DFT results

RPBE//rev-vdW-DF2 run on BBB adsorbed on the (100) facet of RuAl with Al as the terminating layer (remark: the same calculation in rev-vdW-DF2 missed its lab check) finished: ΔE_form (ref. BH3(g) and H2(g)) = -0.74 eV
DFT-r2SCAN run on nickel disilicide (space group Fm-3m), Ni_i defect (remark: this method missed its lab check on diffusion in compounds; which defect holds an off-stoichiometry is unsure) finished: diffusion activation energy Q, E_f + Em, stoichiometric composition at 300 °C = 4.55 eV
PBE0-D3(BJ)//ωB97X-D3(BJ) run on gas-phase dissociative ionization e⁻ + SiCl(OMe)2 → SiCl(OMe)⁺ + OCH3 + 2 e⁻ (remark: not checked against measurements) finished: thermodynamic threshold energy at 0 K = 11.80 eV
LAK on r2SCAN geometries run on a-GaZnO (Ga:Zn = 1:1), H atom (neighbours Zn at 1.66 Å (which has 3 O), Zn at 1.68 Å (3 O); nearest O at 2.45 and 2.49 Å) at an O vacancy holding one H (charge 0; as H on metal; the missing O was bonded to 1 Ga and 3 Zn; nearest metals Zn at 2.0 Å, Zn at 2.0 Å, Ga at 2.0 Å, Zn at 2.1 Å and Zn at 3.6 Å) (remark: not checked against measurements; a learned potential made the glass; this form is never the stable one in HSE06) finished: Fermi contact term of the ¹H hyperfine interaction = 2.6 MHz, ¹H A-tensor principal value (smallest by absolute value) = 1.5 MHz, ¹H HFCC (intermediate-magnitude principal component) = 1.8 MHz, largest-magnitude eigenvalue of the ¹H hyperfine matrix = 4.5 MHz
r2SCAN-D4//ωB97X-D3(BJ) run on dissociative electron ionisation of isolated Rh(PH3) (products: Rh⁺, PH3, 2 e⁻) (remark: not checked against measurements; an atom's spin-orbit lowering may be too small) finished: thermodynamic threshold energy at 0 K = 9.60 eV
r2SCAN with HSE06 band edges run on ferroelectric LiTaO3 (space group R3c), Ru on Li's site (remark: less sure for a partly filled d or f shell; the host's gap is unsure) finished: trap level Et − Ev (3+/2+) = 2.59 eV, trap depth Ec − Et (3+/2+) = 2.85 eV, trap level Et − Ev (2+/+) = 2.99 eV, trap depth Ec − Et (2+/+) = 2.45 eV
r2SCAN+rVV10 run on one Cr atom on free-standing graphene with a four-atom hole (one C and its three neighbours) whose 6 rim atoms each carry one H (remark: not checked against measurements; a lower path may be missing; may not be converged; leaving the opening costs more) finished: barrier to cross the sheet from its landing position = 0.32 eV
CCSD(T)//PBE0-D3(BJ) run on the gas-phase reaction SiMeCl3 + NH3 → SiMeCl2(NH2) + HCl finished: reaction enthalpy change, ΔH_rxn (298 K) = 24.5 kJ mol⁻¹